Q: What does SevenNet-l3i5 (machine-learned potential) give for Cr3GaO [Pm-3m] (at 10 GPa)?
A: The lowest ω_opt(Γ) (< 0 if imaginary) is -294.2 cm⁻¹.

Task: estimate the SevenNet-0 (machine-learned potential) result for Ca2TiPbO6 [Fm-3m] (remark: without LO-TO splitting).
Answer: highest optical phonon frequency at Γ 849 cm⁻¹

Task: estimate the MACE-MPA-0 (machine-learned potential) result for Cd2MnSiO6 [Fm-3m] (remark: not the ground state).
Answer: longitudinal wave velocity of the polycrystalline aggregate 6.321 km s⁻¹, polycrystalline transverse sound velocity 3.260 km s⁻¹ and Debye characteristic temperature from elastic data 501.0 K

Task: estimate the DFT (PBEsol) result for PdPtSbAs [P3m1].
Answer: volume 18.9 Å³ per atom

Task: estimate the DFT (PBE) result for CrMoO6 [P4mm].
Answer: formation energy from the elements -1.69 eV atom⁻¹

Task: estimate the SevenNet-l3i5 (machine-learned potential) result for SrAl2TiO6 [P4/mmm].
Answer: second-order elastic constant C11 314.2 GPa, second-order elastic constant C12 182.2 GPa, second-order elastic constant C13 120.3 GPa, second-order elastic constant C33 366.3 GPa and second-order elastic constant C44 -267.3 GPa

Task: estimate the PET-OMAD-S (machine-learned potential) result for InAlBi2 [P3m1] (at the lattice parameters of InAlSb2).
Answer: second-order elastic constant C44 12.60 GPa, ν_VRH 0.391, longitudinal wave velocity of the polycrystalline aggregate 3.177 km s⁻¹, polycrystalline transverse sound velocity 1.343 km s⁻¹ and Debye characteristic temperature from elastic data 142.9 K

Task: estimate the DFT (PBE) result for FeCoPdNi [Pmmm] (ε = +3% along [010], all other strain components zero).
Answer: density of states N(E) averaged over approximately EF ± 0.2 eV 0.776 states/eV per atom, spin polarisation near the Fermi level -61.12 %, maximum site-projected spin moment 2.955 μB, strain energy 8.143 meV per atom and σ (uniaxial, tension positive) 7.026 GPa

Task: estimate the PW91 result for A15 Nb3Si [Pm-3n] (at 2 GPa).
Answer: density of states N(E) averaged over approximately EF ± 0.2 eV 1.321 states/eV per atom

Task: estimate the DFT (LDA) result for ZrTi2Zn2Sn2 [Fmmm] (-2% isotropic strain within the (010) plane).
Answer: strain energy 12.86 meV per atom and mean in-plane stress σ∥ (positive = tensile) -6.160 GPa

Task: estimate the DFT (PBE) result for TiAgAl2 [P4/mmm].
Answer: lattice parameter a 4.119 Å, c-axis length 3.834 Å, calculated density 5.354 g/cm^3, mean NN distance 2.813 Å, shortest center-to-vertex distance in the Ti coordination polyhedron 2.813 Å and maximum first-shell bond length around titanium 2.912 Å

Task: estimate the hybrid DFT (HSE06) result for cubic CaRuO3 [Pm-3m].
Answer: maximum site-projected spin moment 1.395 μB

Task: estimate the DFT (PBE) result for Sc3AlB2N6 [Cm].
Answer: shortest center-to-vertex distance in the Al coordination polyhedron 1.825 Å and maximum first-shell bond length around aluminum 1.895 Å

Q: What does DFT (r2SCAN) give for GeSiO4 [Cmmm]?
A: The polycrystalline transverse sound velocity is 5.851 km s⁻¹ and the Debye characteristic temperature from elastic data is 944.7 K.

Q: What does rev-vdW-DF2 give for PbSi3C2Ge2 [P3m1]?
A: The calculated density is 5.759 g/cm^3, the mean NN distance is 2.164 Å, the lattice parameter a is 3.192 Å, the c-axis length is 15.06 Å and the Pb-site bond distance averaged over the first neighbor shell is 2.452 Å.

Task: estimate the DFT (LDA) result for HfTiSe4 [C2/m] (-1.5% biaxial strain in the (001) plane).
Answer: calculated band gap 0.00 eV